First-principles data

BaSe2S (P-421m), (100) surface, 10.6 Å film by DFT (PBEsol) -> specific surface energy 0.39 J m-2
intermetallic Zr3Ga5 (Cmcm), (110) slab, 11.0 Å film by HSE06 hybrid DFT (remark: doubtful: it includes the strain energy of another functional's geometry) -> specific surface energy 1.72 J m-2